crystal & space group & system & theory & remark & result & experiment \\
\hline
La$_3$Ru$_7$B$_2$ (lanthanum ruthenium boride) & R$\bar{3}$m, No. 166 & - & DFT (r2SCAN) & - & volume 16 Å³/atom & - \\
Hf$_2$Ni intermetallic & I4/mcm, No. 140 & (101)-oriented surface, without spin polarization & DFT (r2SCAN) & - & γ$_{surf}$ 2.0 J/m2 & - \\
LiHf4IrBi2 & I4/mcm & no spin & DFT (r2SCAN) & - & density ρ 13.07 g cm⁻³; cohesive energy of the solid 5.33 eV per atom; electronic DOS g(E$_F$) 0.763 per eV per atom & - \\
CaMn$_4$Al$_8$H (calcium manganese aluminum hydride) & I4/mmm, No. 139 & - & DFT (r2SCAN) & - & formation energy -0.3 eV per atom & - \\
Cd(pyrazine)(triazine)NbOF5 at +2% strain & - & - & r2SCAN-D4 & - & BE of CO$_2$ 45.1 kJ/mol; BE of C$_2$H$_2$ 44.6 kJ/mol; binding energy E$_{bind}$ for Xe 30.4 kJ/mol & - \\
rock-salt ZnS & - & - & DD-RSH-CAM with spin-orbit coupling & - & calculated band gap 1.1 eV & ZnS (phase not stated): band gap = 3.8 eV (298 K) \\
epsilon-FeSi & P2$_1$3, No. 198 & (110)-oriented surface & DFT (r2SCAN) & - & γ$_{surf}$ 2.1 J/m2 & - \\
Na$_2$ThTe$_3$ (sodium thorium telluride) & C2/c, No. 15 & - & r2SCAN+rVV10 & - & net spin moment 0.0 μB per atom & - \\
KPtSb (potassium platinum antimonide) & P6$_3$/mmc, No. 194 & - & r2SCAN+rVV10 & - & density ρ 6.68 g cm⁻³; signed distance to the hull of all other phases (positive above) 135 meV atom⁻¹; cohesive energy of the solid 3.69 eV per atom; electronic DOS g(E$_F$) 0.74 per eV per atom & - \\
KBaBe$_3$P$_3$ (potassium barium beryllium phosphide) & P4/nmm, No. 129 & - & r2SCAN+rVV10 & - & formation energy -0.7 eV per atom & - \\
Si: silicon with 1 Li and 1 H added, and 1 Si removed, in charge state −2, structure 10f890 & - & - & DFT (r2SCAN) & - & energy relative to the initial configuration -0.92 eV & - \\
4H-SiC grown at T = 1500 °C with anion share 1 and doped with Al to 10^17.5 cm^-3 & - & - & HSE06 with charged-cell correction & - & acceptor binding energy 0.213 eV & - \\
N-doped Cu$_2$O (10^15 cm⁻³) grown at 600 °C with an anion share of 1 & - & - & our DFT code (r2SCAN) & - & log₁₀ of the valence-band hole concentration in cm⁻³ 19.14; log10 of the compensating charge density in e/cm³ 13.69; supersaturation of the dopant -0.0526 eV & - \\
LaSmThAl$_6$ intermetallic & P$\bar{6}$m2, No. 187 & - & DFT (r2SCAN) & - & volume 24 Å³/atom & - \\
UCoSb$_2$ (uranium cobalt antimonide) & P4/nmm, No. 129 & - & DFT (r2SCAN) & the magnetic order is undecided & largest local moment 2.34 μ_B; saturation magnetisation μ_0M_s 0.13 T; abs(P(E$_F$)) 34 %; energy gain of the FM state over the most stable alternative spin configuration -73 meV per magnetic atom & - \\
Ce$_2$H(NH$_2$)N$_2$ & Pm, No. 6 & - & hybrid DFT (HSE06) & - & calculated minimum direct energy gap 2.71 eV & - \\
Ba$_4$ScRh$_5$ intermetallic & Cmmm, No. 65 & - & DFT (r2SCAN) & the magnetic order is undecided & net spin moment 0.0 μB per atom & - \\
BaPbOI2 & C2/m & - & r2SCAN+rVV10 & - & volume 34 Å³/atom & - \\
AlSbO$_4$ & R32, No. 155 & - & r2SCAN+rVV10 & - & volume 20 Å³/atom & - \\
Ir$_3$Ge$_7$ (iridium germanide) & Im$\bar{3}$m, No. 229 & (211)-oriented surface, a different cut & DFT (r2SCAN) & - & γ$_{surf}$ 1.1 J/m2 & - \\
Ba$_2$MgTeO$_6$ & Fm$\bar{3}$m, No. 225 & - & r2SCAN+rVV10 & - & net spin moment 0.0 μB per atom & - \\
LaTh2 & P6/mmm & (11-20) surface & DFT (PBE) & - & vacuum work function 3.4 eV & - \\
Nb$_5$GaSn$_3$ intermetallic & P6$_3$/mcm, No. 193 & - & DFT (r2SCAN) & - & density ρ 8.81 g cm⁻³; signed distance to the hull of all other phases (positive above) 16 meV atom⁻¹; cohesive energy of the solid 5.23 eV per atom; electronic DOS g(E$_F$) 0.35 per eV per atom & - \\
(Be, B)-codoped GaSb (10^17.3 and 10^19.2 cm⁻³, respectively) grown at 700 °C with anion share 0.5 under a hydrogen partial pressure of 10^−1 bar and post-annealed at 700 °C & - & - & VASP (PBEsol with hybrid band edges) & - & log₁₀ of the valence-band hole concentration in cm⁻³ 18.98; acceptor binding energy 0.0101 eV; log10 of the compensating charge density in e/cm³ 15.81; supersaturation of the dopant 0.956 eV & - \\